DFT results

With transition-state theory on ωB97M-V//r2SCAN+rVV10, we obtain for the reaction O-[C3H9Si]* + HfCl4 → O-HfCl3* + [C3H9Si]Cl at a full inhibitor layer of (dimethylamino)trimethylsilane (bound by SiMe3(NMe2) + H* → SiC3H9* + C2H7N; 3.3 per nm²) on Si0.5Ge0.5(100) with OH on the Si end and H on the Ge end of each dimer, placed on alternate sides of the row (1.22 nm² periodic slab, gas held at 10 Pa) (remark: not checked against measurements; a higher saddle may lie on the way; one random arrangement of the alloy; with estimated vibrations) an Arrhenius activation energy referenced to the adsorbed state at 250 °C of 2.40 eV, a log10(k/s⁻¹) from the adsorbed state at 250 °C of -11.0, a log10 of the reverse rate constant in s⁻¹ at 250 °C of 7.8 and a log10 of the fraction of impinging molecules that react at 250 °C of -24.6.
With optB88-vdW//r2SCAN+rVV10, we obtain for the reaction WF6 → WF5* + F* at a full inhibitor layer of acetic acid (bound by AcOH → C2H3O2* + ½ H2; 7.4 per nm²) on bare (110) face of tungsten (A = 1.48 nm² per cell) (remark: not checked against measurements; the inhibitors move aside, over an unknown barrier) a ΔEr for forming the adsorbed products from the non-interacting reactants of 0.09 eV.
With transition-state theory on optB88-vdW//r2SCAN+rVV10, we obtain for the reaction Ru(acac)2(CO)2 → RuC12H14O6* (in which the surface's Si-N bond parts; Ru(acac)2(CO)2 = bis(acetylacetonato)dicarbonylruthenium) on amorphous Si3N4 with 4.3×10¹⁴ cm⁻² NH2 and 4.3×10¹⁴ cm⁻² NH (2.33 nm² periodic slab, gas held at 10 Pa) (remark: r2SCAN+rVV10 missed its lab check on sticking probabilities; its edge-sharing tetrahedra may be unusually reactive; one patch of a glass that a learned potential made; the slab has a lower form) an Arrhenius activation energy referenced to the adsorbed state at 250 °C of 1.37 eV, a log10(k/s⁻¹) from the adsorbed state at 250 °C of -2.2, a log10 of the reverse rate constant in s⁻¹ at 250 °C of 0.2 and a log₁₀ of the forward reaction rate per surface site (s⁻¹) at 250 °C, back reaction ignored of -7.1.
With transition-state theory on optB88-vdW//r2SCAN+rVV10, we obtain for the reaction O-H* + HfCpCl3 → O-Hf(C5H5)Cl2* + HCl (HfCpCl3 = trichloro(cyclopentadienyl)hafnium) at a full inhibitor layer of acetic acid (bound by AcOH + OH* → C2H3O2* + H2O; 6.7 per nm²), less one molecule per cell, on a-HfO2 with a surface OH coverage of 6.7 per nm² (1.19 nm² periodic slab, gas held at 10 Pa) (remark: not checked against measurements; a surface atom is drawn up, over an unknown barrier; from a constrained structure, not a true saddle; one patch of a glass that a learned potential made; with estimated vibrations) a log10(k/s⁻¹) from the adsorbed state at 250 °C of -10.6.
Calculations on MoCl5 adsorbed on bare tetragonal W2N(001), of the β-Mo2N type (1.46 nm² cell) with r2SCAN+rVV10 (remark: the slab has a lower form) yield a shortest chlorine–tungsten distance, from the molecule to the surface of 2.41 Å, a maximum adsorption-induced Mo–Cl bond stretching in the molecule of 11 % and a total Bader charge of the adsorbed molecule of -1.58 e.
With rev-vdW-DF2//r2SCAN+rVV10, we obtain for the reaction O-H* + Ru(cymene)(chd) → O-Ru(chd)(cymene·H)* (Ru(cymene)(chd) = (1,3-cyclohexadiene)(p-cymene)ruthenium) on TiN(111), with a full layer of O in the places of the next N, and H on one O in three (0.93 nm² cell) (remark: r2SCAN+rVV10 missed its lab check on barriers; crowded by its periodic images; from a constrained structure, not a true saddle) a ΔE‡ (from the adsorbed state) of 1.40 eV.
With rev-vdW-DF2//r2SCAN+rVV10, we obtain for the reaction HfCl4 → HfCl3* + Cl* at a full inhibitor layer of imidazole (bound by imidazole → C3H3N2* + ½ H2; 4.4 per nm²) on bare (0001) face of ruthenium (A = 1.57 nm² per cell) (remark: not checked against measurements; the inhibitors move aside, over an unknown barrier) a ΔEr for forming the adsorbed products from the non-interacting reactants of -1.00 eV.
Calculations on the reaction Ru(CO)3(dmbd·H)* + H2 → RuH(CO)3(dmbd·H)* + H* (with that H on an atom that held the fragment) on amorphous WO3 with 4.1 OH per nm² (a model of tungsten's native oxide), carrying the product of O-H* + Ru(dmbd)(CO)3 → O-Ru(CO)3(dmbd·H)* (A = 1.46 nm² per cell) with optB88-vdW//r2SCAN+rVV10 (remark: not checked against measurements; an unconfirmed saddle; one patch of a glass that a learned potential made) yield a ΔE‡ (from the adsorbed state) of 1.18 eV and a TS energy relative to separated reactants of 1.03 eV.
With transition-state theory on optB88-vdW//r2SCAN+rVV10, we obtain for the reaction Ru(C6H6)(chd·H)* + H2 → Ru(chd·H)(H2)* + C6H6 (with the co-reactant's H-H bond parted) on Si(100)-(2×1), with one H on each dimer atom, carrying the product of Si-H* + Ru(C6H6)(chd) → Si-Ru(C6H6)(chd·H)* (1.18 nm² periodic slab, gas held at 10 Pa) (remark: not checked against measurements; a higher saddle may lie on the way; a lower path may exist; with estimated vibrations) a log10 of the net rate per site in s⁻¹ at 150 °C, ignoring competing reactions of -6.0, a log10 of the net rate per site in s⁻¹ at 250 °C, ignoring competing reactions of -4.1, a log10 of the net rate per site in s⁻¹ at 350 °C, ignoring competing reactions of -2.7 and a log10 of the net rate per site in s⁻¹ at 450 °C, ignoring competing reactions of -1.8.
With r2SCAN+rVV10, we obtain for AlCl3 adsorbed on a full inhibitor layer of (dimethylamino)trimethylsilane (bound by SiMe3(NMe2) → SiC5H14N* + ½ H2; 2.0 per nm²), less one molecule per cell, on bare Mo(110) (1.54 nm² cell) a shortest aluminum–molybdenum distance, from the molecule to the surface of 2.64 Å, a shortest chlorine–molybdenum distance, from the molecule to the surface of 2.59 Å, a height of the precursor's Al relative to the undisturbed layer's topmost non-H atom of -2.4 Å and a total Bader charge of the adsorbed molecule of -0.76 e.
With transition-state theory on optB88-vdW//r2SCAN+rVV10, we obtain for the reaction O-H* + Ru(EtCp)2 → O-Ru(EtCp)* + EtCpH (Ru(EtCp)2 = bis(ethylcyclopentadienyl)ruthenium) at a full inhibitor layer of aniline (bound by aniline + OH* → C6H6N* + H2O; 4.9 per nm²), less one molecule per cell, on hydroxylated wurtzite ZnO(0001), with 5.6 bridging OH per nm² (1.44 nm² cell, gas at 10 Pa) (remark: not checked against measurements; from a constrained structure, not a true saddle; the final products' energy is unknown; the polar slab has an unscreened field; with estimated vibrations) a log10 of the net rate per site in s⁻¹ at 150 °C, ignoring competing reactions of -57.5, a log10 of the net rate per site in s⁻¹ at 250 °C, ignoring competing reactions of -46.8 and a log10 of the net rate per site in s⁻¹ at 350 °C, ignoring competing reactions of -39.5.
With transition-state theory on optB88-vdW//r2SCAN+rVV10, we obtain for the reaction Hf(MeCp)2Me2 → C14H19Hf* + H* (by C-H scission; Hf(MeCp)2Me2 = dimethylbis(methylcyclopentadienyl)hafnium) on bare C54-TiSi2(001) (1.57 nm² cell, gas at 10 Pa) (remark: r2SCAN+rVV10 missed its lab check on sticking probabilities; assumes that the H is carried off; includes a rearrangement of the surface; other bonds change too; the slab has a lower form) a log10 of the net rate per site in s⁻¹ at 150 °C, ignoring competing reactions of 2.2, a log10 of the net rate per site in s⁻¹ at 250 °C, ignoring competing reactions of 3.7, a log10 of the net rate per site in s⁻¹ at 350 °C, ignoring competing reactions of 3.9 and a log10 of the net rate per site in s⁻¹ at 450 °C, ignoring competing reactions of 3.3.
Calculations on the reaction O-[C3H9Si]* + SiH2I2 → O-SiH2I* + [C3H9Si]I at a full inhibitor layer of (dimethylamino)trimethylsilane (bound by SiMe3(NMe2) + H* → SiC3H9* + C2H7N; 2.8 per nm²) on a-SiO2 with a surface OH coverage of 4.1 per nm² (A = 1.45 nm² per cell) with ωB97M-V//r2SCAN+rVV10 (remark: not checked against measurements; one patch of a glass that a learned potential made; the slab has a lower form) yield a TS energy relative to separated reactants of 1.77 eV, a ΔE‡ (from the adsorbed state) of 2.27 eV, a ΔEr for forming the adsorbed products from the non-interacting reactants of -0.31 eV and a reaction energy from the separated reactants to the separated products of 0.15 eV.
With transition-state theory on optB88-vdW//r2SCAN+rVV10, we obtain for tetrakis(dimethylamido)hafnium adsorbed on a full inhibitor layer of acetic acid (bound by AcOH → C2H3O2* + ½ H2; 7.2 per nm²), less one molecule per cell, on bare (111) face of platinum (A = 1.67 nm² per cell) (remark: not checked against measurements; the inhibitors move aside, over an unknown barrier; with estimated vibrations) an Ea(molecular desorption, 250 °C) in the Arrhenius rate law of 1.55 eV, a log10 k_des (k_des in s⁻¹) for desorption of the intact molecule at 150 °C of 4.4, a log10 k_des (k_des in s⁻¹) for desorption of the intact molecule at 250 °C of 8.0 and a log10 k_des (k_des in s⁻¹) for desorption of the intact molecule at 350 °C of 10.4.
With rev-vdW-DF2//r2SCAN+rVV10, we obtain for the reaction Ru(C6H6)(chd) → C12H13Ru* + H* (by C-H scission; Ru(C6H6)(chd) = (benzene)(1,3-cyclohexadiene)ruthenium) on bare Cu(111) (0.88 nm² cell) (remark: r2SCAN+rVV10 missed its lab check on barriers) a ΔE‡ (from the adsorbed state) of 0.98 eV and a TS energy relative to separated reactants of 0.31 eV.
Calculations on the reaction MoOF3* + H2 → MoHOF2* + HF on a-Al2O3 (7.2 OH/nm²) bearing O-MoOF3* from O-H* + MoOF4 → O-MoOF3* + HF (1.11 nm² periodic slab, gas held at 10 Pa) with transition-state theory on HSE06-D3(BJ)//r2SCAN+rVV10 (remark: not checked against measurements; a lower path may exist; one patch of a glass that a learned potential made; the slab has a lower form) yield an Arrhenius activation energy referenced to the adsorbed state at 250 °C of 1.30 eV, a log10(k/s⁻¹) from the adsorbed state at 250 °C of -1.9, a log10 of the reverse rate constant in s⁻¹ at 250 °C of 9.8 and a log10 of the fraction of impinging molecules that react at 250 °C of -14.9.